First-principles data

Formula	Symmetry	Functional	Volume [Å³ per atom]
HfCeCa<sub>2</sub>P<sub>4</sub>	#10	r²SCAN	22.8